We ran rev-vdW-DF2 on SiMe3F adsorbed on bare W(110) (coverage 0.88 per nm², intact) and found that its shortest bond from adsorbate F to surface W is 2.35 Å.